Simulation summary

CdHg4Se2Te3 [C2/m], at 1.5 GPa by DFT-LDA -> DOS near E_F (about ±0.2 eV) 0.486 states/eV per atom
Ti₇W₆O₃₀ [P3] by HSE06 hybrid DFT -> volume 12.4 Å³ per atom
BaTiV₂O₈ [P-3m1] by DFT (PBEsol) -> static ε_r 20.6
TiPdGe [P-6m2] by r2SCAN meta-GGA -> DOS near E_F (about ±0.2 eV) 0.449 states/eV per atom, mean magnitude of the group velocity on the Fermi surface 4.076 10⁵ m/s, energy relative to the Pnma phase 85.62 meV/atom
YSc₃Pd₈Cu₄ [Immm] by r2SCAN meta-GGA -> volume 15.7 Å³ per atom
HfZr2Co9 [R-3m], +2% biaxial strain in the (0001) plane by r2SCAN meta-GGA -> DOS near E_F (about ±0.4 eV) 1.464 states/eV per atom, strain energy per atom 13.35 meV/atom, mean in-plane stress σ_∥ (positive = tensile) 7.914 GPa
BeAg₂SiTe₃S [P1] by DFT (PBEsol) -> direction-averaged hole mass m_h (harmonic mean) 0.231 m0, VRH shear modulus G 20.56 GPa, Young's modulus E in the Hill approximation 55.12 GPa, Poisson's ratio ν_H in the Hill approximation 0.340, polycrystalline longitudinal elastic wave velocity v_l 3.898 km s⁻¹
Ti₄FeRh [P4/mmm] by r2SCAN meta-GGA -> volume 14.7 Å³ per atom